{"compound": "diffusion of the pair of substitutional Zn and a vacancy on Si sites along the (110) twin boundary in MnP-type NiSi", "method": "r2SCAN", "remark": "not checked against measurements", "segregation energy of the defect from the NiSi lattice interior (negative = trapped at the boundary) [eV]": -0.91}